First-principles data

With DFT-r2SCAN, we obtain for the Ni_Al substitutional defect at the (101) symmetric [010]-tilt grain boundary in θ-CuAl2 (solute swapped for an Al atom 2.4 Å from the plane of the boundary, one per 0.92 nm² of boundary area) (remark: not checked against measurements; a lower structure of the clean boundary exists) a segregation energy from a substitutional site in bulk CuAl2 (negative if bound) of -0.21 eV.